r2SCAN+rVV10 predicts that Ti2Se (100) on a hexagonal CdS (11-20) substrate has a shortest interatomic distance across the interface of 2.35 Å and an interface dipole Δ of -0.446 eV.